Simulation summary

When a (110) slab of BaPtGe (barium platinum germanide) [P213, no. 198] is calculated with r²SCAN (remark: on (110), next to Ba, Ge and Pt), the barrier to splitting adsorbed H2 in r2SCAN is 0.25 eV, the barrier to splitting gaseous H2 in r2SCAN is 0.17 eV, the energy of H2's fragments side by side in r2SCAN is -0.56 eV and the transition-state energy for splitting H2 in r2SCAN is 0.17 eV.

We ran r²SCAN on Cu2MgSiTe4 [I-42m, no. 121] and found that its volume is 27.8 Å³/atom.

We ran r²SCAN on BaMo(AsO4)2 [C2/m, no. 12] and found that its formation energy is -1.93 eV/atom.

We ran r2SCAN+rVV10 on PbY2Te4 [C2/m] and found that its volume is 35.4 Å³/atom.

We ran RPBE on a (100) slab of Pd4B (palladium boride) [C2/c, no. 15] and found that its adsorption energy of H by RPBE is -0.35 eV.

When a (111) slab of Ba2ZnUO6 (barium zinc uranium oxide) [Fm-3m, no. 225] is calculated with r2SCAN+rVV10 (remark: edges about 1.2 eV deeper on a face of like energy), the semilocal electron affinity is 2.78 eV and the semilocal ionisation energy is 4.71 eV.

When Y4Se7 (yttrium selenide) [P-4b2, no. 117] is calculated with optB86b-vdW, the net magnetic moment is 0.00 μB/atom.

When K2AuSb (potassium gold antimonide) [Cmcm, no. 63] is calculated with r²SCAN, the energy of the cheapest swap of two unlike atoms is 1.23 eV.